Calculated properties

BAlSb2 [P3m1]; DFT-LDA (remark: without LO-TO splitting); highest phonon wavenumber at q = 0 (without LO–TO splitting): 555 cm^-1
Hf2N2S [P-3m1]; DFT (r2SCAN); elastic stiffness constant C13: 103.0 GPa; elastic stiffness constant C33: 290.5 GPa; elastic stiffness constant C44: 102.3 GPa; νH: 0.288; aggregate compressional wave velocity VP: 5.551 km s⁻¹; transverse sound velocity vt of the polycrystalline aggregate: 3.030 km s⁻¹
Cu2TiPd [P4/mmm]; DFT-LDA; theoretical energy band gap: 0.00 eV
HfSSe [P3m1], (0001)-plane biaxial strain: +1%; PBE+D3(BJ) (remark: without LO-TO splitting); highest phonon wavenumber at q = 0 (without LO–TO splitting): 298 cm^-1